Q: What does r²SCAN+rVV10 give for a surface Hf atom (bonded to 6 O, and to N of the adsorbate; 0.8 Å below the adsorbate-free surface's top heavy atom) beside intact adsorbed SiMe2(NMe2)2 on bare monoclinic HfO2(-111) (coverage 0.76 per nm²) (remark: at best metastable, as a reacted form is lower)?
A: The minimum bond distance r_min(Hf–O) is 1.99 Å, the length of the longest hafnium–oxygen bond is 2.28 Å and the surface–adsorbate Hf–N bond length is 2.56 Å.

Task: estimate the r²SCAN+rVV10 result for a Hf atom (in C6H20HfN3O3Sn; bonded to 2 O and 3 N) of the adsorbed product of the step Sn-O-H* + Hf(NMe2)4 → Sn-O-Hf(NMe2)3* + HNMe2 (earlier: SnCl4 binds at O-H and loses Cl as HCl, then H2O replaces the grafted group's Cl with OH, releasing HCl (three times)) on silanol-terminated SiO2 (α-cristobalite, (101) face) with 4.9 single ≡Si–OH sites per nm² (adsorption density 0.61 nm⁻²) (remark: the product may have lower forms).
Answer: minimum bond distance r_min(Hf–O) 1.95 Å, length of the longest hafnium–oxygen bond 2.29 Å, minimum bond distance r_min(Hf–N) 2.04 Å, length of the longest hafnium–nitrogen bond 2.30 Å and Δz above the uppermost heavy atom of the adsorbate-free surface 2.9 Å